We ran LDA on a neutral V vacancy (site 2 of 4) in V8GaC4 in P-1 (26-atom cell, from the pure elements) (remark: doubtful: it includes the strain energy of another functional's geometry) and found that its formation enthalpy is 4.0 eV.